Computed values

Q: What does r2SCAN+rVV10 give for the reaction Si-C + HCl → Si-Cl + H-C of one molecule with one Si-C bond in amorphous Si$_{46}$N$_{32}$C$_{26}$H$_{28}$ (SiCN:H, [H] = 21 at.%) (at one 1.96 Å bond picked for a low transition state and as typical, with the attacked Si bonded to 2 N and 2 C, and the leaving C to 1 H and 3 Si at angles of 106°, 114° and 120° to the bond, with the molecule beside it, before it reacts) (remark: the glass is a bond-switching model)?
A: The interatomic distance from the attacked Si center to the leaving-group C is 1.96 angstrom, the distance of the molecule's chlorine atom from the attacked silicon atom is 4.27 angstrom, the Cl(molecule)–H(transferred) distance is 1.33 angstrom and the C(leaving)–H(transferred) distance is 3.15 angstrom.

Q: What does r2SCAN+rVV10 give for the reaction Si-C + H2S → Si-SH + H-C of one molecule with one Si-C bond in amorphous silicon oxycarbide with 9% C and no H (modelled as Si42C10O64) (at one 2.05 Å bond picked for a low transition state, with the attacked Si bonded to 2 O and 2 C, and the leaving C to 4 Si at angles of 100°, 101° and 113° to the bond, in the product) (remark: the glass is a bond-switching model)?
A: The interatomic distance from the attacked Si center to the leaving-group C is 3.30 angstrom, the distance of the molecule's sulfur atom from the attacked silicon atom is 2.17 angstrom, the S(molecule)–H(transferred) distance is 2.62 angstrom and the C(leaving)–H(transferred) distance is 1.11 angstrom.

Task: estimate the r2SCAN+rVV10 result for the reaction Si-C + H2S → Si-SH + H-C of one molecule with one Si-C bond in amorphous Si$_{40}$C$_{44}$H$_{60}$ (SiC:H, [H] = 42 at.%) (one 1.9 Å bond taken as typical, Si (attacked, 4 C neighbours) and C (leaving, 2 H and 2 Si neighbours at 106°, 108° and 109° to the bond), once reacted) (remark: the glass is a bond-switching model).
Answer: interatomic distance from the attacked Si center to the leaving-group C 3.66 angstrom, distance of the molecule's sulfur atom from the attacked silicon atom 2.16 angstrom, S(molecule)–H(transferred) distance 2.34 angstrom and C(leaving)–H(transferred) distance 1.09 angstrom

Task: estimate the r2SCAN+rVV10 result for the reaction Si-CH3 + CH3OH → Si-OCH3 + CH4 of one molecule with one Si-CH3 bond in methyl-terminated OSG (SiCOH) with Me/Si = 1.0 (Si$_{22}$C$_{22}$O$_{33}$H$_{66}$ cell) (before reaction, with the molecule sitting by one 1.84 Å bond taken as typical, where the attacked silicon bonds to 3 O and 1 C and the departing carbon to 3 H and 1 Si, making angles of 110°, 111° and 112° with the bond) (remark: the glass is a bond-switching model).
Answer: interatomic distance from the attacked Si center to the leaving-group C 1.84 angstrom, distance of the molecule's oxygen atom from the attacked silicon atom 3.69 angstrom, O(molecule)–H(transferred) distance 0.97 angstrom and C(leaving)–H(transferred) distance 2.90 angstrom